Calculated properties

ScTiPd6 in P4/mmm by LDA -> density of states within about 0.4 eV of the Fermi level 0.547 states/eV per atom
orthorhombic Sr₃InO in Pmma, #51, neutral oxygen monovacancy, periodic cell with 30 atoms by r2SCAN+D3(BJ) -> density of states within about 0.4 eV of the Fermi level 0.581 states/eV per atom
tetragonal CaNiAsN in P4/nmm, #129, barium-for-calcium substitution, 1/8 substitution by r2SCAN -> density of states within about 0.4 eV of the Fermi level 0.380 states/eV per atom
tetragonal SrLaRu₂Ge₂ in P4mm, #99, hafnium-for-lanthanum substitution, 1/4 substitution by r2SCAN -> density of states within about 0.4 eV of the Fermi level 0.601 states/eV per atom
La2AuZn4Al3 in P-4m2, Si substituting for Al (5-fold site), 1 in 12 by HSE06 -> density of states within about 0.4 eV of the Fermi level 0.369 states/eV per atom
D024 TiPt3 in P63/mmc by optB88-vdW (remark: doubtful: the average over energy may be far from the value at the Fermi level itself, and can even change the other way) -> density of states within about 0.4 eV of the Fermi level 0.601 states/eV per atom
trigonal La₃Au₂Ag₃ in P31m, #157 by HSEsol -> density of states within about 0.4 eV of the Fermi level 0.613 states/eV per atom
hexagonal SrRh₆SbAs₃ in P6̄m2, #187, neutral native strontium interstitial, periodic cell with 33 atoms by LDA -> density of states within about 0.4 eV of the Fermi level 0.485 states/eV per atom
Mo3Ir in Pm-3n by PBEsol -> density of states within about 0.4 eV of the Fermi level 1.063 states/eV per atom
SnPt3SSe7 in P3m1, neutral Se vacancy (site 5 of 7), 48-atom cell by OFR2 -> density of states within about 0.4 eV of the Fermi level 0.217 states/eV per atom
tetragonal ZrCr₂Al₄ in I4/mmm, #139 by r2SCAN (remark: doubtful: the cells may differ in a second way, such as a distortion that only some of them made, so their differences needn't come from the stated change) -> density of states within about 0.4 eV of the Fermi level 0.679 states/eV per atom
tetragonal Ta₂WAl in P4/mmm, #123, zinc-for-aluminum substitution, 1/8 substitution by HSE06 -> density of states within about 0.4 eV of the Fermi level 0.418 states/eV per atom
tetragonal Ti₄ZnAl₁₁ in P4mm, #99, vanadium-for-titanium substitution (site 1 of 4), 25% V doping by rSCAN -> density of states within about 0.4 eV of the Fermi level 0.354 states/eV per atom
orthorhombic Ta₃W₁₃ in Amm2, #38, neutral tungsten monovacancy (site 1 of 7), periodic cell with 32 atoms by PBEsol -> density of states within about 0.4 eV of the Fermi level 0.505 states/eV per atom
monoclinic Mg₂RhNiSb₂ in C2/c, #15 by HISS -> density of states within about 0.4 eV of the Fermi level 0.324 states/eV per atom
tetragonal V₃Te₂ in I4/mmm, #139, neutral vanadium monovacancy (9-fold site), periodic cell with 25 atoms by r2SCAN -> density of states within about 0.4 eV of the Fermi level 0.728 states/eV per atom